bare Ru(0001) slab, reaction RuO4 → RuO3* + O* at a full inhibitor layer of hexafluoroacetylacetone (enol) (bound by Hhfac → C5HO2F6* + ½ H2; 2.5 per nm²), simulation cell cross-section 1.57 nm² by rev-vdW-DF2//r²SCAN+rVV10 (remark: not checked against measurements; from a constrained structure, not a true saddle; its electronic state is in doubt; the top may be a constrained point on the way into the layer) => apparent activation energy relative to the separated reactants 0.36 eV, inhibitor-induced shift in transition-state energy (inhibited minus uninhibited surface, each at its best site) 4.90 eV
dried amorphous SiO2 with 1.4 × 10¹⁴ free OH/cm² and strained, exposed surface Si, reaction [C6H5N]H* + MoCl5 → [C6H5N]MoCl4* + HCl at a full inhibitor layer of aniline (bound by aniline → C6H6N* + H*; 1.4 per nm²), less one molecule per cell,, simulation cell cross-section 1.45 nm² by HSE06-D3(BJ)//r²SCAN+rVV10 (remark: not checked against measurements; one patch of a glass that a learned potential made; the slab has a lower form) => apparent activation energy relative to the separated reactants 0.96 eV, activation energy from the adsorbed state 2.16 eV, ΔE_rxn (separated reactants → adsorbed products) -0.46 eV, reaction energy from the separated reactants to the separated products -0.20 eV
amorphous Si3N4 with 4.3 NH2 and 4.3 NH per nm², reaction [CHO2]* + Mo(CO)6 → [CHO2]Mo(CO)5* + CO at a full inhibitor layer of HCOOH (bound by HCOOH + NH2* → CHO2* + NH3; 4.3 per nm²), 1.16 nm² cell by r²SCAN+rVV10 (remark: not checked against measurements; an unconfirmed saddle; its edge-sharing tetrahedra may be unusually reactive; one patch of a glass that a learned potential made; the slab has a lower form) => apparent activation energy relative to the separated reactants 0.78 eV, activation energy from the adsorbed state 1.35 eV
amorphous Al2O3 surface with an OH density of 7.2 nm⁻², reaction OH* + BuCCH → C6H9* + H2O (BuCCH = 1-hexyne), simulation cell cross-section 1.11 nm² by rev-vdW-DF2//r²SCAN+rVV10 (remark: r2SCAN+rVV10 missed its lab check on barriers; one patch of a glass that a learned potential made; the slab has a lower form) => apparent activation energy relative to the separated reactants 0.48 eV
bare W(110), reaction [S]* + HfCpCl3 → Cl* + [S]Hf(C5H5)Cl2* (HfCpCl3 = trichloro(cyclopentadienyl)hafnium) at a full inhibitor layer of butanethiol (bound by BuSH → C4H9* + S* + ½ H2; 2.7 per nm²), 1.48 nm² cell by rev-vdW-DF2//r²SCAN+rVV10 (remark: not checked against measurements; an unconfirmed saddle; the top may be a constrained point on the way into the layer) => apparent activation energy relative to the separated reactants 0.10 eV, activation energy from the adsorbed state 0.78 eV
amorphous HfO2 surface with an OH density of 6.7 nm⁻², reaction [C6H13S]* + Hf(NMe2)4 → NMe2* + [C6H13S]Hf(NMe2)3 (Hf(NMe2)4 = tetrakis(dimethylamido)hafnium) at a full inhibitor layer of hexanethiol (bound by HexSH + OH* → C6H13S* + H2O; 4.2 per nm²), simulation cell cross-section 1.19 nm² by r²SCAN+rVV10 (remark: not checked against measurements; from a constrained structure, not a true saddle; one patch of a glass that a learned potential made; the constraint may raise the top; the products lie above the transition state) => apparent activation energy relative to the separated reactants 1.25 eV
bare Mo(110), reaction AlEt3 → AlEt2* + Et* (AlEt3 = triethylaluminium) at a full inhibitor layer of aniline (bound by aniline → C6H6N* + ½ H2; 2.6 per nm²), 1.54 nm² cell by r²SCAN+rVV10 (remark: not checked against measurements; from a constrained structure, not a true saddle; the inhibitors move aside, over an unknown barrier; the true top may be higher) => apparent activation energy relative to the separated reactants 1.78 eV, activation energy from the adsorbed state 2.91 eV, inhibitor-induced shift in transition-state energy (inhibited minus uninhibited surface, each at its best site) 4.28 eV